Computed values

compound & system & theory & remark & mean energy of reaction for building up this coverage from zero [eV] & mean energy of reaction for raising the coverage from 8.4 per nm² to this value [eV] \\
\hline
O adsorbed on clean Cu(110), coverage 11.2 nm⁻² & reaction 1/2 O2(g) → O(surface), surface area of 0.72 nm² per cell & rev-vdW-DF2//r²SCAN+rVV10 & r2SCAN+rVV10 missed its lab check; a rebuilt layer, which a real surface needn't reach; r2SCAN+rVV10's magnetism here may be an artefact & -1.69 & -1.13 \\